Computed values

According to ωB97M-V//PBE0-D3(BJ), gaseous MoOCl has an energy of the broken-symmetry doublet relative to the quartet of 37.3 kJ/mol.

At the B2GP-PLYP-D3(BJ)//ωB97X-D3(BJ) level, the gas-phase dissociative ionization e⁻ + Ru(CO)4(NCMe) → Ru(CO)3(NCMe) + CO⁺ + 2 e⁻ (NCMe: acetonitrile) (remark: not checked against measurements) shows a thermodynamic energy threshold E$_{thr}$ at 0 K of 15.19 eV.

According to DFT (r2SCAN), H$_\text{i}$ in beta-N$_{4}$Si$_{3}$ [P6$_{3}$/m, hexagonal] (charge +1, C3 symmetry, local vibrational mode: the 3rd highest of 3, mostly of atoms other than the defect's H, 2-fold degenerate, in a phonon gap) (remark: its lab check passed, but had no case like this; may lie within the host's longitudinal optical band) has a vibrational frequency in the harmonic approximation of 765 cm⁻¹.

According to transition-state theory on r²SCAN+rVV10, tricarbonyl(trimethylenemethane)ruthenium adsorbed on a full inhibitor layer of trimethoxy(propyl)silane (bound by Si(nPr)(OMe)3 + H* → SiC5H13O2* + CH4O; 2.0 per nm²), less one molecule per cell, on a-WO$_{3}$ with 4.1 OH/nm² (W native oxide model) (1.46 nm² cell) (remark: not checked against measurements; one patch of a glass that a learned potential made; with estimated vibrations) has an activation energy for molecular desorption from the Arrhenius equation at 250 °C of 0.71 eV, a log10 A (s⁻¹), molecular desorption, 250 °C of 17.6, a base-10 logarithm of the rate constant for desorption of the intact molecule in s⁻¹ at 150 °C of 9.1, a base-10 logarithm of the rate constant for desorption of the intact molecule in s⁻¹ at 250 °C of 10.7 and a base-10 logarithm of the rate constant for desorption of the intact molecule in s⁻¹ at 350 °C of 11.8.

According to r²SCAN ΔSCF on r²SCAN+rVV10 geometries, an I atom (bonded to Hf; one of 4 alike) of intact adsorbed HfI4 on 4H-SiC(0001) with each outermost Si capped by one OH (coverage 1.02 per nm²) (remark: not checked against measurements; an idealized termination) has a ΔE$_{B}$(I 3d5/2) relative to Hf-bonded I in HfI$_{4}$ gas of -3.12 eV, a ΔBE_initial(I 3d5/2) vs. I bonded to Hf in HfI$_{4}$(g) of -2.06 eV and a final-state relaxation contribution to the I 3d5/2 chemical shift from iodine bonded to hafnium in the free HfI$_{4}$ molecule of -1.06 eV.

According to DFT (r2SCAN), an O atom (bonded to 1 In and 3 Zn; 3.79 Å from the defect) at interstitial H (charge -1; as H on metal; nearest metals Zn at 1.6 Å, Zn at 1.7 Å, In at 2.7 Å, In at 3.4 Å and Ga at 3.6 Å) in amorphous In-Ga-Zn-O (In:Ga:Zn = 5:1:6) (remark: such values missed their lab check; a learned potential made the glass; usually not the lowest form at this charge; includes a lasting rearrangement of the glass) has an electric quadrupole coupling constant C_Q of the O-17 nucleus of -1.87 MHz and an asymmetry parameter η of the electric field gradient tensor of 0.71.

At the hybrid DFT (HSE06) level, a Si atom (bonded to 4 O at 1.61 to 1.62 Å; 6.1 Å into the amorphous SiO2 from the interface) in a stack of amorphous SiO2 on amorphous InGaZnO4 (model 2) (remark: one small model of the interface) shows a net charge on Si from ground-state IAO population analysis of 1.85 e.

At the DFT (r2SCAN) level, bcc Mo(110) roughened by a half-monolayer strip of its own atoms between two straight steps (steps about 12.9 Å apart, 70 Å² surface cell) (remark: not checked against measurements) shows a share of surface-reflected electrons that conserve k∥ of 0.42 and an interband reflection probability of electrons of 0.21.

At the r²SCAN-D4//ωB97X-D3(BJ) level, the gas-phase ligand exchange Sn(N(CH3)2)4 + AlH3 → SnH(N(CH3)2)3 + AlH2(N(CH3)2) (remark: not checked against measurements) shows an enthalpy of reaction at 298 K of -101.9 kJ mol⁻¹.

At the r²SCAN+rVV10 with HSE06 band edges level, As on Se's site in gamma-InSe [R3m] (on the 3a site with 3 In neighbours at a mean 2.65 Å, in the growth that favours it most, with chemical potentials relative to the elements of -0.14 eV for As and -0.73 eV for Se) (remark: not checked against measurements) shows a charge-state 0 formation energy (E$_{F}$ at the VB maximum) of 1.35 eV, a charge-state -1 formation energy (E$_{F}$ at the VB maximum) of 1.40 eV and a formation energy with the Fermi level at midgap of 0.82 eV.

According to hybrid DFT (HSE06), interstitial O atom in the vicinity of the a-HfO$_{2}$/a-InGaZn$_{4}$O$_{7}$ interface (3.3 Å into the amorphous InGaZn4O7 from interface 1, bonded to 1 O + 2 Zn at charge 0, bonded to 1 Hf + 3 Zn at charge -2) (remark: one site in one model) has a net spin polarization N↑ − N↓ in charge state 0 of 0.00 Bohr magnetons, a shortest bond length of the O atom, to O, charge state 0 of 1.444 angstrom and a Q(O) from IAO analysis, charge state 0 of -0.73 e.

According to PBE0-D3(BJ)//ωB97X-D3(BJ), the gas-phase dissociative electron attachment e⁻ + Rh(EtCp)2 → Rh(EtCp) + EtCp⁻ (remark: not checked against measurements) has a thermodynamic energy threshold E$_{thr}$ at 0 K of 2.17 eV.

According to transition-state theory on optB88-vdW//r²SCAN+rVV10, HfCl4 adsorbed on a full inhibitor layer of 3-hexyne (bound by hexyne → C6H9* + ½ H2; 3.4 per nm²), less one molecule per cell, on bare Co(0001) surface (1.47 nm² cell, gas at 10 Pa) (remark: not checked against measurements; with estimated vibrations) has a log10 of the equilibrium site occupancy (fraction of sites) by the intact molecule at 250 °C, neglecting reactions of -6.0.

At the G0W0 from r²SCAN + r²SCAN relaxation energies level, Au$_\text{i}$ in β-Ga$_{2}$O$_{3}$ [C2/m, monoclinic] (remark: a lower state may be missing; spin-orbit coupling matters here, and is left out; less sure for a partly filled d or f shell; an unsure finite-size correction; the host's gap may be too narrow; not converged with the cell's size; not checked against measurements) shows a (+1/+3) thermodynamic transition level above the valence band edge of 1.16 eV.

At the r²SCAN+rVV10 level, the reaction [C5H7O2]* + Ru(tmm)(CO)3 → [C5H7O2]Ru(tmm)(CO)2* + CO (Ru(tmm)(CO)3 = tricarbonyl(trimethylenemethane)ruthenium) at a full inhibitor layer of acetylacetone (enol) (bound by Hacac + OH* → C5H7O2* + H2O; 2.8 per nm²), less one molecule per cell, on wurtzite CoO(0001) with 5.7 bridging OH per nm² (a model of cobalt's native oxide) (1.40 nm² cell) shows a transition-state Bader charge of the reacting O atom of -1.22 e, a transition-state Bader charge of the reacting Ru atom of 0.85 e and a transition-state Bader charge of the reacting C atom of 1.19 e.

According to HSE06 ΔSCF on r²SCAN+rVV10 geometries, a surface Si atom (bonded to 3 Si, and to Si of the adsorbate; level with the adsorbate-free surface's top heavy atom) beside the adsorbed product of the step Si-H* + SiPh(OMe)3 → Si-SiPh(OMe)2* + MeOH on Si(100)-(2×1), with one H on each dimer atom (coverage 0.85 per nm²) (remark: its lab check passed, but had no case like this; the product may have lower forms) has a Si 2p3/2 core-level binding energy (CLBE, from the surface's pre-adsorption vacuum level, aligned to one measured peak) of 103.87 eV and a binding energy offset of the silicon 2p3/2 photoemission peak from the substrate's own peak of -0.04 eV.

At the transition-state theory on r²SCAN+rVV10 level, the reaction O-H* + MoOF4 → O-MoOF3* + HF at a full inhibitor layer of (dimethylamino)trimethylsilane (bound by SiMe3(NMe2) + H* → SiC3H9* + C2H7N; 2.7 per nm²), less one molecule per cell, on a-Al$_{2}$O$_{3}$ (7.2 OH/nm²) (1.11 nm² cell, gas at 10 Pa) (remark: not checked against measurements; one patch of a glass that a learned potential made; the slab has a lower form; with estimated vibrations) shows a log₁₀ of the net reaction rate per surface site (s⁻¹) at 250 °C, side reactions ignored of 4.2, a log₁₀ of the net reaction rate per surface site (s⁻¹) at 400 °C, side reactions ignored of 4.1 and a log₁₀ of the net reaction rate per surface site (s⁻¹) at 550 °C, side reactions ignored of 3.9.

According to PBE0-D3(BJ) on r²SCAN+rVV10 geometries, the reaction Zr-O + H2O → Zr-OH + H-O of one molecule with one Zr-O bond in non-crystalline ZrSiO$_{4}$ (at one 2.09 Å bond picked for a low transition state, with the attacked Zr bonded to 5 O, and the leaving O to 3 Zr at angles of 98° and 149° to the bond) (remark: barely checked against measurements; a learned potential made the glass; other bonds change too; probably about 0.2 eV too low, to judge by coupled cluster on molecules; the search is unsure in glasses with a metal; the attacked bond doesn't fully break) has an E(TS) − E(free molecule) − E(empty glass) of -0.81 eV and an activation energy relative to the molecule's lowest-energy state next to the bond of 0.46 eV.

According to r²SCAN-D4//ωB97X-D3(BJ), the silylation channel of the gas-phase TiCl$_{4}$ + Si$_{2}$Cl$_{6}$ reaction leading to Ti(SiCl$_{3}$)Cl$_{3}$ + SiCl$_{4}$ (remark: not checked against measurements) has an enthalpy of reaction at 298 K of 78.2 kJ mol⁻¹.

At the DFT (r2SCAN) level, Ag on Mg's site in MgO [Fm-3m] (in its lowest form at each charge) (remark: the supercell may bias an open shell's anisotropy; not checked against measurements) shows a lowest principal elastic dipole moment at charge 0 (positive sign: defect expands the lattice) of 6.0 eV, a P$_{2}$ (q = 0), elastic dipole tensor eigenvalue with P$_{1}$ ≤ P$_{2}$ ≤ P$_{3}$ (positive for expansion) of 6.0 eV and a largest principal value of the elastic dipole tensor in charge state 0 (positive for lattice expansion) of 12.9 eV.

At the HSE06 on r²SCAN+rVV10 geometries level, a substrate-free Hf$_{0.5}$Zr$_{0.5}$O$_{2}$ film with a thickness of 6 cation layers, cut parallel to the (001) plane of the polar Pca21 crystal (polar axis c, Hf and Zr in alternate planes, with 2 H2O taken up on each face and 1 × (H⁺ taken off on the positive face and H⁺ added on the negative face) per 26 Å² cell) (remark: not checked against measurements; sensitive to the arrangement of H) shows an E$_{vac}$(P+ face) − E$_{vac}$(P− face) of 0.66 eV.

According to r²SCAN ΔSCF on r²SCAN+rVV10 geometries, a surface Hf atom (bonded to 6 O, and to C of the adsorbate; 1.6 Å below the adsorbate-free surface's top heavy atom) beside intact adsorbed (2,4-dimethylpentadienyl)(ethylcyclopentadienyl)ruthenium on hydroxylated (-111) surface of monoclinic HfO$_{2}$ with 2.3 terminal and 2.3 bridging OH groups per nm² (coverage 0.76 per nm²) (remark: its lab check passed, but had no case like this; its calibration, in a metal, may not carry over; less sure for a transition metal in a compound) has a Hf 4f7/2 core-level binding energy (CLBE, from the surface's pre-adsorption vacuum level, aligned to one measured peak) of 21.48 eV.

At the ωB97M-V//ωB97X-D3(BJ) level, gaseous SiMe(NC4H8) (name: methyl(pyrrolidino)silicon) (remark: more diffuse functions might bind the anion more; the ion is at best metastable) shows a weight of Si-centered 3p orbitals in the relaxed anion's excess-electron orbital of 81 %, a weight of N-centered 2p orbitals in the relaxed anion's excess-electron orbital of 6 %, a weight of H-centered 1s orbitals in the relaxed anion's excess-electron orbital of 5 %, a contribution from outside the free atoms' occupied shells to the extra electron's orbital in the optimised anion of 8 % and an rms radius of the anion orbital holding the extra electron after geometry relaxation of 2.5 angstrom.

According to LAK on r²SCAN geometries, a Ga atom (with a share of the trapped electrons; neighbours O at 1.83, 1.85 and 1.90 Å; nearest metal In at 2.64 Å; 2.47 Å from the defect) at an O vacancy holding one H (charge -1; as H on metal; the missing O was bonded to 2 In and 2 Zn; nearest metals Zn at 2.0 Å, In at 2.3 Å, In at 2.4 Å, Ga at 2.5 Å and Zn at 2.6 Å) in amorphous In-Ga-Zn-O (In:Ga:Zn = 3:1:1) (remark: such values missed their lab check; a learned potential made the glass; it may ionize in a larger cell; metals trap two of the electrons, and in HSE06 such forms are almost never as stable as charge +1) has a nuclear quadrupole coupling constant C_Q of ⁷¹Ga of 17.0 MHz and an asymmetry parameter η of the electric field gradient tensor of 0.64.

At the DFT (r2SCAN) level, wurtzite AlN in which Ca replaces 8.33% of the cations and O replaces 8.33% of the anions (stress-free, one quasi-random Al44Ca4N44O4 cell) shows a clamped static relative permittivity perpendicular to the c axis of 8.00 and a static k value along c at fixed strain of 9.79.

According to r²SCAN-D4//ωB97X-D3(BJ), gaseous Mo(C2Me2)(CO)4 (name: (2-butyne)tetracarbonylmolybdenum) (remark: not checked against measurements) has a VIE of 7.56 eV, an adiabatic ionisation energy of 7.42 eV, a vertical first electron affinity of 0.67 eV, an AEA of 1.02 eV and a vertical detachment energy of the anion of 1.75 eV.

At the ωB97M-V/SMD//B3LYP-D4 level, the wet-etch step in which HBr in water breaks the W-O bond of the WO$_{3}$ cluster model WO$_{2}$(OH)-OWO$_{2}$OH (3 further explicit waters, etchant at 1 mol/L, its parts already together, a path on which the metal first binds the new group) (remark: this method missed its lab check; includes the metal's uptake of water; the metal may hold too few waters; forms with a further bridge, which can be much lower, were left out) shows an electronic energy change on forming the reactant complex from the isolated reactants of -85.7 kJ mol⁻¹, an electronic energy change from the separated reactants to the first transition state (forming the W-Br bond) of -46.2 kJ mol⁻¹, an INT electronic energy vs. separated reactants (non-water ligand added to metal, target bond unbroken) of -95.7 kJ mol⁻¹, a relative electronic energy of TS2 (W-O scission, separated reactants as zero) of -61.7 kJ mol⁻¹ and an electronic energy change from the isolated reactants to the product complex of -79.9 kJ mol⁻¹.

According to PBE0-D3(BJ)/SMD//B3LYP-D4, aqueous-phase Si–N bond cleavage by H2O, aided by F⁻, in the SiN_x model cluster Si(NH$_{2}$)$_{3}$-NH$_{2}$ (3 further explicit waters, etchant at 1 mol/L, associative path) (remark: this method missed its lab check) has a reactant-complex free energy at 25 °C, referenced to the free reactants of 15.3 kJ mol⁻¹, a relative Gibbs energy of TS1 (Si-O formation, 25 °C, separated reactants taken as zero) of 88.3 kJ mol⁻¹, a Gibbs free energy of the intermediate (adduct) relative to the separated reactants at 25 °C of 8.2 kJ mol⁻¹, a G(TS2) − G(separated reactants) for the Si–N bond-breaking step at 25 °C of 22.1 kJ mol⁻¹ and a Gibbs free energy change from the separated reactants to the product complex at 25 °C of -29.8 kJ mol⁻¹.

At the RPBE level, interstitial Al in PtAl2 [Fm-3m] (remark: the same calculation in r2SCAN missed its lab check on diffusion in compounds) shows an E$_{m}$ of 1.17 eV and a sum of defect formation energy and migration barrier, stoichiometric crystal at 300 °C of 1.74 eV.

According to transition-state theory on rev-vdW-DF2//r²SCAN+rVV10 (no better than guessing on published processes), the initial uptake of tricarbonyl(trimethylenemethane)ruthenium with no inhibitor on pair of bare Ir(111) and, as its reference, amorphous SiO$_{2}$ with 4.1 OH/nm² (precursor at 10 Pa) (remark: this method missed its lab check on sticking probabilities; first steps on ideal surfaces, not a film's selectivity; one patch of a glass that a learned potential made; the limits are for a further step that takes 1 s or no time; the reference surface relaxed to a lower form; the slab has a lower form; this approach missed its lab check on selectivity; uptake on Ir(111) may be too high) has a log10 uptake-rate ratio, Ir(111) over SiO$_{2}$, at 250 °C (lower bound) of 7.9, a log10 uptake-rate ratio, Ir(111) over SiO$_{2}$, at 350 °C (lower bound) of 7.5, an upper end of the range of log10(rate on Ir(111) / rate on SiO$_{2}$) for uptake at 250 °C of 10.3 and an upper end of the range of log10(rate on Ir(111) / rate on SiO$_{2}$) for uptake at 350 °C of 11.6.

At the LC-ωPBE-D3(BJ)/SMD//B3LYP-D4 level, the H$_{3}$PO$_{4}$-aided aqueous reaction of water with the SiO$_{2}$ model cluster Si(OSiH$_{3}$)$_{3}$-OSiH$_{3}$ that breaks the Si–O bond (3 further explicit waters, etchant at 1 mol/L, an alternative to the lowest path found, associative path) (remark: this method missed its lab check) shows a ΔG‡ at 25 °C (maximum rise in G from the reactants or any prior minimum) of 90.3 kJ mol⁻¹.

At the HSE06-D3//r²SCAN+rVV10 level, SiCl$_{4}$(ads) on a-SiO$_{2}$, Si-CH$_{3}$ site density 4.1 /nm² (coverage 0.69 per nm², intact) (remark: not checked against measurements; one small patch, and a learned potential made the glass; at best metastable, as a reacted form is lower in r2SCAN+rVV10) shows an adsorption energy, negative when adsorption is favourable of -0.55 eV.